Relaxed structures from a DFT study of these cases:
- a bilayer of WSiGeN4 (N-Si-N-W-N-Ge-N from the bottom) on WSiGeN4 (N-Ge-N-W-N-Si-N from the bottom) in AbBcBbA BcCaCcB stacking; sites lettered from the bottom, anions in capitals
- a bilayer of WSiGeN4 (N-Si-N-W-N-Ge-N from the bottom) on WSiGeN4 (N-Ge-N-W-N-Si-N from the bottom) midway between AbBcBbA BcCaCcB and AbBcBbA CaAbAaC stacking; sites lettered from the bottom, anions in capitals
- a bilayer of WSiGeN4 (N-Si-N-W-N-Ge-N from the bottom) on WSiGeN4 (N-Ge-N-W-N-Si-N from the bottom) in AbBcBbA AbBcBbA stacking; sites lettered from the bottom, anions in capitals
- a bilayer of WSiGeN4 (N-Si-N-W-N-Ge-N from the bottom) on WSiGeN4 (N-Ge-N-W-N-Si-N from the bottom) sliding from AbBcBbA BcCaCcB to AbBcBbA CaAbAaC stacking; sites lettered from the bottom, anions in capitals
- a bilayer of WSiGeN4 (N-Si-N-W-N-Ge-N from the bottom) on WSiGeN4 (N-Ge-N-W-N-Si-N from the bottom) with its upper layer shifted 1/6 of the cell's long diagonal from AbBcBbA AbBcBbA stacking; sites lettered from the bottom, anions in capitals
- a bilayer of WSiGeN4 (N-Si-N-W-N-Ge-N from the bottom) on WSiGeN4 (N-Ge-N-W-N-Si-N from the bottom) with its upper layer shifted 5/12 of the cell's long diagonal from AbBcBbA AbBcBbA stacking; sites lettered from the bottom, anions in capitals

They can include metastable forms, forms that only their symmetry keeps from distorting, and reference structures, such as a clean host or a free molecule. Many lattices were held, and may come from another functional.

A free-standing sheet (2 Ge, 8 N, 2 Si and 2 W atoms), relaxed in r2SCAN+rVV10:
14
Lattice="2.5501 -1.4723 0 2.5501 1.4723 0 0 0 32" pbc="T T F"
N 0 0 7.073
Ge 1.7 0 7.698
N 1.7 0 9.549
W 3.4 0 10.785
N 1.7 0 12.025
Si 1.7 0 13.762
N 0 0 14.234
N 0 0 17.766
Si 1.7 0 18.238
N 1.7 0 19.975
W 3.4 0 21.215
N 1.7 0 22.451
Ge 1.7 0 24.302
N 0 0 24.927

A free-standing sheet (2 Ge, 8 N, 2 Si and 2 W atoms), relaxed in r2SCAN+rVV10 with the layers' lateral shift held:
14
Lattice="2.5501 -1.4723 0 2.5501 1.4723 0 0 0 32" pbc="T T F"
N 0.011 0 7.203
Ge 1.711 0 7.828
N 1.703 0 9.679
W 3.402 0 10.915
N 1.699 0 12.156
Si 1.687 0 13.892
N 5.086 0 14.363
N 0.864 0 17.637
Si 2.563 0 18.108
N 2.551 0 19.845
W 4.249 0 21.085
N 2.547 0 22.321
Ge 2.538 0 24.172
N 0.838 0 24.797

A free-standing sheet (2 Ge, 8 N, 2 Si and 2 W atoms), relaxed in r2SCAN+rVV10:
14
Lattice="2.5501 -1.4723 0 2.5501 1.4723 0 0 0 32" pbc="T T F"
N 0 0 7.342
Ge 1.7 0 7.967
N 1.7 0 9.818
W 3.4 0 11.054
N 1.7 0 12.294
Si 1.7 0 14.031
N 0 0 14.501
N 1.7 0 17.498
Si 3.4 0 17.969
N 3.4 0 19.706
W 0 0 20.946
N 3.4 0 22.182
Ge 3.4 0 24.034
N 1.7 0 24.658

A free-standing sheet (2 Ge, 8 N, 2 Si and 2 W atoms), relaxed in r2SCAN+rVV10 with the layers' lateral shift held:
14
Lattice="2.5501 -1.4723 0 2.5501 1.4723 0 0 0 32" pbc="T T F"
N 5.095 0 7.329
Ge 1.695 0 7.954
N 1.699 0 9.805
W 3.399 0 11.041
N 1.7 0 12.281
Si 1.706 0 14.017
N 0.006 0 14.487
N 2.12 0 17.512
Si 3.821 0 17.983
N 3.825 0 19.719
W 0.425 0 20.959
N 3.826 0 22.195
Ge 3.83 0 24.046
N 2.13 0 24.671

A free-standing sheet (2 Ge, 8 N, 2 Si and 2 W atoms), relaxed in r2SCAN+rVV10 with the layers' lateral shift held:
14
Lattice="2.5501 -1.4723 0 2.5501 1.4723 0 0 0 32" pbc="T T F"
N 0 0 7.297
Ge 1.7 0 7.922
N 1.7 0 9.773
W 3.4 0 11.009
N 1.7 0 12.249
Si 1.701 0 13.986
N 0 0 14.456
N 2.551 0 17.544
Si 4.251 0 18.014
N 4.25 0 19.751
W 0.85 0 20.991
N 4.25 0 22.227
Ge 4.25 0 24.078
N 2.55 0 24.703

A free-standing sheet (2 Ge, 8 N, 2 Si and 2 W atoms), relaxed in rev-vdW-DF2:
14
Lattice="2.5625 -1.4794 0 2.5625 1.4794 0 0 0 32" pbc="T T F"
N 0 0 7.035
Ge 1.708 0 7.673
N 1.708 0 9.538
W 3.417 0 10.774
N 1.708 0 12.014
Si 1.708 0 13.762
N 0 0 14.239
N 0 0 17.761
Si 1.708 0 18.238
N 1.708 0 19.986
W 3.417 0 21.226
N 1.708 0 22.462
Ge 1.708 0 24.327
N 0 0 24.965

A free-standing sheet (2 Ge, 8 N, 2 Si and 2 W atoms), relaxed in rev-vdW-DF2 with the layers' lateral shift held:
14
Lattice="2.5625 -1.4794 0 2.5625 1.4794 0 0 0 32" pbc="T T F"
N 0.011 0 7.156
Ge 1.72 0 7.794
N 1.711 0 9.659
W 3.418 0 10.895
N 1.707 0 12.135
Si 1.696 0 13.883
N 5.111 0 14.36
N 0.867 0 17.64
Si 2.574 0 18.117
N 2.564 0 19.865
W 4.27 0 21.105
N 2.56 0 22.341
Ge 2.551 0 24.206
N 0.843 0 24.844

A free-standing sheet (2 Ge, 8 N, 2 Si and 2 W atoms), relaxed in rev-vdW-DF2:
14
Lattice="2.5625 -1.4794 0 2.5625 1.4794 0 0 0 32" pbc="T T F"
N 0 0 7.302
Ge 1.708 0 7.94
N 1.708 0 9.805
W 3.417 0 11.041
N 1.708 0 12.281
Si 1.708 0 14.029
N 0 0 14.504
N 1.708 0 17.495
Si 3.417 0 17.972
N 3.417 0 19.719
W 0 0 20.959
N 3.417 0 22.195
Ge 3.417 0 24.06
N 1.708 0 24.698

A free-standing sheet (2 Ge, 8 N, 2 Si and 2 W atoms), relaxed in rev-vdW-DF2 with the layers' lateral shift held:
14
Lattice="2.5625 -1.4794 0 2.5625 1.4794 0 0 0 32" pbc="T T F"
N 5.12 0 7.279
Ge 1.703 0 7.917
N 1.707 0 9.782
W 3.416 0 11.018
N 1.708 0 12.258
Si 1.714 0 14.005
N 0.006 0 14.481
N 2.13 0 17.518
Si 3.84 0 17.995
N 3.843 0 19.742
W 0.427 0 20.983
N 3.845 0 22.218
Ge 3.848 0 24.083
N 2.14 0 24.721

A free-standing sheet (2 Ge, 8 N, 2 Si and 2 W atoms), relaxed in rev-vdW-DF2 with the layers' lateral shift held:
14
Lattice="2.5625 -1.4794 0 2.5625 1.4794 0 0 0 32" pbc="T T F"
N 0 0 7.255
Ge 1.708 0 7.893
N 1.708 0 9.758
W 3.416 0 10.994
N 1.708 0 12.234
Si 1.71 0 13.982
N 0.001 0 14.458
N 2.563 0 17.542
Si 4.272 0 18.018
N 4.27 0 19.766
W 0.854 0 21.006
N 4.27 0 22.242
Ge 4.27 0 24.107
N 2.562 0 24.745

A free-standing sheet (2 Ge, 8 N, 2 Si and 2 W atoms), relaxed in optB86b-vdW:
14
Lattice="2.5612 -1.4787 0 2.5612 1.4787 0 0 0 32" pbc="T T F"
N 0 0 7.043
Ge 1.707 0 7.683
N 1.707 0 9.546
W 3.415 0 10.782
N 1.707 0 12.023
Si 1.707 0 13.771
N 0 0 14.252
N 0 0 17.748
Si 1.707 0 18.229
N 1.707 0 19.977
W 3.415 0 21.218
N 1.707 0 22.454
Ge 1.707 0 24.317
N 0 0 24.957

A free-standing sheet (2 Ge, 8 N, 2 Si and 2 W atoms), relaxed in optB86b-vdW with the layers' lateral shift held:
14
Lattice="2.5612 -1.4787 0 2.5612 1.4787 0 0 0 32" pbc="T T F"
N 0.012 0 7.157
Ge 1.719 0 7.796
N 1.711 0 9.66
W 3.416 0 10.896
N 1.707 0 12.137
Si 1.695 0 13.885
N 5.108 0 14.365
N 0.867 0 17.634
Si 2.573 0 18.115
N 2.562 0 19.863
W 4.267 0 21.104
N 2.558 0 22.34
Ge 2.55 0 24.204
N 0.842 0 24.843

A free-standing sheet (2 Ge, 8 N, 2 Si and 2 W atoms), relaxed in optB86b-vdW:
14
Lattice="2.5612 -1.4787 0 2.5612 1.4787 0 0 0 32" pbc="T T F"
N 0 0 7.302
Ge 1.707 0 7.942
N 1.707 0 9.805
W 3.415 0 11.042
N 1.707 0 12.282
Si 1.707 0 14.03
N 0 0 14.509
N 1.707 0 17.49
Si 3.415 0 17.97
N 3.415 0 19.718
W 0 0 20.959
N 3.415 0 22.195
Ge 3.415 0 24.058
N 1.707 0 24.698

A free-standing sheet (2 Ge, 8 N, 2 Si and 2 W atoms), relaxed in optB86b-vdW with the layers' lateral shift held:
14
Lattice="2.5612 -1.4787 0 2.5612 1.4787 0 0 0 32" pbc="T T F"
N 5.117 0 7.278
Ge 1.702 0 7.918
N 1.706 0 9.782
W 3.414 0 11.018
N 1.708 0 12.259
Si 1.714 0 14.007
N 0.006 0 14.486
N 2.129 0 17.514
Si 3.837 0 17.994
N 3.841 0 19.741
W 0.427 0 20.982
N 3.843 0 22.218
Ge 3.846 0 24.082
N 2.139 0 24.722

A free-standing sheet (2 Ge, 8 N, 2 Si and 2 W atoms), relaxed in optB86b-vdW with the layers' lateral shift held:
14
Lattice="2.5612 -1.4787 0 2.5612 1.4787 0 0 0 32" pbc="T T F"
N 0 0 7.255
Ge 1.707 0 7.895
N 1.707 0 9.759
W 3.415 0 10.995
N 1.707 0 12.236
Si 1.709 0 13.984
N 0.001 0 14.463
N 2.562 0 17.537
Si 4.27 0 18.016
N 4.268 0 19.764
W 0.853 0 21.005
N 4.268 0 22.241
Ge 4.268 0 24.105
N 2.561 0 24.745

A free-standing sheet (2 Ge, 8 N, 2 Si and 2 W atoms), relaxed in LDA:
14
Lattice="2.5396 -1.4662 0 2.5396 1.4662 0 0 0 32" pbc="T T F"
N 0 0 7.049
Ge 1.693 0 7.669
N 1.693 0 9.515
W 3.386 0 10.737
N 1.693 0 11.963
Si 1.693 0 13.699
N 0 0 14.169
N 0 0 17.831
Si 1.693 0 18.301
N 1.693 0 20.037
W 3.386 0 21.263
N 1.693 0 22.485
Ge 1.693 0 24.331
N 0 0 24.951

A free-standing sheet (2 Ge, 8 N, 2 Si and 2 W atoms), relaxed in LDA with the layers' lateral shift held:
14
Lattice="2.5396 -1.4662 0 2.5396 1.4662 0 0 0 32" pbc="T T F"
N 0.008 0 7.203
Ge 1.701 0 7.824
N 1.695 0 9.669
W 3.387 0 10.892
N 1.692 0 12.118
Si 1.684 0 13.853
N 5.069 0 14.323
N 0.856 0 17.677
Si 2.548 0 18.147
N 2.541 0 19.882
W 4.232 0 21.108
N 2.538 0 22.331
Ge 2.531 0 24.176
N 0.838 0 24.797

A free-standing sheet (2 Ge, 8 N, 2 Si and 2 W atoms), relaxed in LDA:
14
Lattice="2.5396 -1.4662 0 2.5396 1.4662 0 0 0 32" pbc="T T F"
N 0 0 7.389
Ge 1.693 0 8.009
N 1.693 0 9.855
W 3.386 0 11.078
N 1.693 0 12.304
Si 1.693 0 14.039
N 0 0 14.507
N 1.693 0 17.492
Si 3.386 0 17.962
N 3.386 0 19.696
W 0 0 20.923
N 3.386 0 22.145
Ge 3.386 0 23.991
N 1.693 0 24.612

A free-standing sheet (2 Ge, 8 N, 2 Si and 2 W atoms), relaxed in LDA with the layers' lateral shift held:
14
Lattice="2.5396 -1.4662 0 2.5396 1.4662 0 0 0 32" pbc="T T F"
N 5.075 0 7.36
Ge 1.689 0 7.981
N 1.692 0 9.826
W 3.385 0 11.049
N 1.693 0 12.275
Si 1.698 0 14.01
N 0.005 0 14.479
N 2.112 0 17.52
Si 3.806 0 17.99
N 3.809 0 19.725
W 0.423 0 20.951
N 3.81 0 22.174
Ge 3.813 0 24.019
N 2.12 0 24.64

A free-standing sheet (2 Ge, 8 N, 2 Si and 2 W atoms), relaxed in LDA with the layers' lateral shift held:
14
Lattice="2.5396 -1.4662 0 2.5396 1.4662 0 0 0 32" pbc="T T F"
N 0 0 7.332
Ge 1.693 0 7.952
N 1.693 0 9.798
W 3.386 0 11.021
N 1.693 0 12.247
Si 1.694 0 13.982
N 0.001 0 14.451
N 2.54 0 17.549
Si 4.234 0 18.018
N 4.232 0 19.753
W 0.846 0 20.979
N 4.232 0 22.202
Ge 4.232 0 24.048
N 2.539 0 24.668

A free-standing sheet (2 Ge, 8 N, 2 Si and 2 W atoms), relaxed in r2SCAN+rVV10 with the layers' lateral shift held:
14
Lattice="2.5501 -1.4723 0 2.5501 1.4723 0 0 0 32" pbc="T T F"
N 2.55 1.461 7.278
Ge 1.7 -0.012 7.903
N 1.7 -0.003 9.754
W 3.4 -0.002 10.99
N 1.7 0 12.23
Si 1.701 0.013 13.966
N 2.55 -1.458 14.436
N 2.55 0.354 17.564
Si 4.251 0.355 18.034
N 4.25 0.368 19.77
W 0.85 0.37 21.01
N 4.25 0.371 22.246
Ge 4.25 0.38 24.097
N 2.55 0.38 24.722
